First-principles data

| formula | symmetry | system | functional | remark | result |
|---|---|---|---|---|---|
| body-centered cubic vanadium metal | - | Bi at a substitutional site, 1 of 32 replaced | DFT (r2SCAN) | - | density of states within about 0.4 eV of the Fermi level 1.393 states/eV per atom |
| Cs2NaFeBr6 | I4/mmm | - | r2SCAN50 | not the ground state | calculated widest gap near the Fermi level 5.319 eV; calculated gap between filled and empty levels 5.319 eV; largest spin moment on one atom 4.271 μB |
| ZrTiN2 | C2 | W-on-Ti substitution (site 2 of 3), 1 of 8 replaced | hybrid DFT (HSE06) | - | density of states within about 0.4 eV of the Fermi level 0.305 states/eV per atom |
| CaLa | - | (110) surface slab, t_film ≈ 10 Å, surface ∥ parent {100}_cubic, outermost Ca → Ba | BEEF-vdW | - | work function 2.7 eV |
| Bi2Sb4STe8 | P1 | As-on-Bi substitution (next to 2 S and 4 Te), 1 of 4 replaced | r2SCAN+D4 | - | calculated widest gap near the Fermi level 0.494 eV; calculated gap between filled and empty levels 0.494 eV |
| ScPdCu4 | F-43m | - | PET-OMat-S (machine-learned potential) | - | volume 14 Å³ per atom |
| KCuCl2 | R-3m | (10-10) surface, 9.8 Å thin film | HISS | - | calculated smallest direct gap 3.178 eV |
| NbAu2 | P6/mmm | Re substituting for Au, 16.7% Re | HSEsol | - | density of states within about 0.4 eV of the Fermi level 0.542 states/eV per atom |